First-principles data

[RPBE] single oxygen atom on the (0001) face of cobalt: shortest distance to an Co atom at the transition state of the lowest-barrier hop = 1.81 Å, height h at the TS of the most favorable hop, above the top atom of the clean surface = 1.27 Å, atoms-in-molecules (AIM) charge at the saddle point of the minimum-barrier hop = -0.94 e, adatom local spin magnetic moment, magnitude, by Hirshfeld analysis at the saddle of the minimum-barrier hop = 0.25 μB